Computed values

NbTa2CN2 in P3m1, O_{N} (next to 6 Ta), 1 in every 8 substituted by MS-PBEl → mean density of states in a window of roughly ±0.4 eV centred on E_F 0.344 states/eV per atom
ScUCu4Si4 in Imma by DFT-PBEsol → mean density of states in a window of roughly ±0.4 eV centred on E_F 0.896 states/eV per atom, spin polarization near E_F 57.90 %, maximum spin magnetic moment on a single atom 1.693 μ_B, excess enthalpy over a mechanical mixture of P4/nmm UCu2Si2 and P4/nmm ScCu2Si2 13.21 meV/atom
tetragonal YC2 in I4/mmm, S_{C}, x_S = 3.12% by HISS → mean density of states in a window of roughly ±0.4 eV centred on E_F 0.211 states/eV per atom
CsCl-type PdMn by AM05 → mean density of states in a window of roughly ±0.4 eV centred on E_F 0.645 states/eV per atom, maximum spin magnetic moment on a single atom 3.852 μ_B; vs experiment: PdMn (CuAuI type, P4/mmm): ordered moment = 4.4 μB (for Mn, 298 K, neutron diffraction)
TaSi2 in P3212, Pd_{Ta}, 1 in every 9 substituted by DFT-r2SCAN (remark: doubtful: the average over energy may be far from the value at the Fermi level itself, and can even change the other way) → mean density of states in a window of roughly ±0.4 eV centred on E_F 0.284 states/eV per atom
Sn5NiY3 in P31m, V_{Sn}^{0} (9-fold site), 27-atom supercell by HSE12 → mean density of states in a window of roughly ±0.4 eV centred on E_F 0.413 states/eV per atom
RhV7 in Im-3m, neutral vanadium on the rhodium site, 32-atom supercell by DFT-r2SCAN → mean density of states in a window of roughly ±0.4 eV centred on E_F 1.271 states/eV per atom
W3TaSe8 in Imm2, Br_{Se} (site 4 of 4), 1 in every 16 substituted by vdW-DF2 → mean density of states in a window of roughly ±0.4 eV centred on E_F 0.205 states/eV per atom
AlIrO4 in I41md, N_{i}^{0}, 48-atom supercell by BEEF-vdW → mean density of states in a window of roughly ±0.4 eV centred on E_F 0.354 states/eV per atom
Cd3Gd in P63/mmc by HISS → mean density of states in a window of roughly ±0.4 eV centred on E_F 0.423 states/eV per atom, spin polarization near E_F -7.70 %, maximum spin magnetic moment on a single atom 7.248 μ_B
GaIn3PSb3 in R3m, Te_{P}, 1 in every 4 substituted by DFT-PBEsol → mean density of states in a window of roughly ±0.4 eV centred on E_F 0.139 states/eV per atom
ζ′-SnAu5, Ga_{Au} (next to 9 Au and 3 Sn), 1 in every 20 substituted by WC (remark: doubtful) → mean density of states in a window of roughly ±0.4 eV centred on E_F 0.281 states/eV per atom
V5B2P in I4/mcm by DFT-r2SCAN → mean density of states in a window of roughly ±0.4 eV centred on E_F 0.333 states/eV per atom
FeTiK2O6 in P4mm, Pb_{Ti}, 1 in every 4 substituted by DFT-r2SCAN (remark: doubtful) → mean density of states in a window of roughly ±0.4 eV centred on E_F 0.140 states/eV per atom, spin polarization near E_F 20.35 %, total magnetic moment per cell 9.358 μ_B
Ca4Ir in I41/amd, Ni substituting for Ir, 1 in 6 by SG4 → mean density of states in a window of roughly ±0.4 eV centred on E_F 0.636 states/eV per atom
AgRhMg5 in P4/mmm, Au_{Ag}, 1 in every 4 substituted by DFT-HSE06 → mean density of states in a window of roughly ±0.4 eV centred on E_F 0.343 states/eV per atom
ZnNiHfMg in F-43m, In_{Mg}, 1 in every 8 substituted by DFT-r2SCAN → mean density of states in a window of roughly ±0.4 eV centred on E_F 0.449 states/eV per atom
Al5CuNi2 in R3m, Al_{Ni}^{0} (6-fold site), 32-atom supercell by r2SCAN+rVV10 → mean density of states in a window of roughly ±0.4 eV centred on E_F 0.424 states/eV per atom
Rh3Ir3Sc2B4 in P2/m, Pd_{Rh} (site 1 of 3), 1 in every 6 substituted by DFT-HSE06 → mean density of states in a window of roughly ±0.4 eV centred on E_F 0.242 states/eV per atom
FeSi in Pm-3m, Ag substituting for Fe, 6.25% Ag by DFT-r2SCAN (remark: doubtful) → mean density of states in a window of roughly ±0.4 eV centred on E_F 0.399 states/eV per atom
delta-WN, La_{W}, x_La = 12.5% by DFT-HSE06 → mean density of states in a window of roughly ±0.4 eV centred on E_F 0.324 states/eV per atom
Al4Pd2LaSi in P4/nmm, V_{Pd}^{0} (8-fold site), 32-atom supercell by DFT-HSE06 → mean density of states in a window of roughly ±0.4 eV centred on E_F 0.303 states/eV per atom
MoHf3C4 in P-1, Si_{C} (next to 5 Hf and 1 Mo), 1 in every 16 substituted by MS-PBEl → mean density of states in a window of roughly ±0.4 eV centred on E_F 0.332 states/eV per atom
PtMg4Si2 in R-3m, Al_{Pt}, 1 in every 4 substituted by HSEsol → mean density of states in a window of roughly ±0.4 eV centred on E_F 0.236 states/eV per atom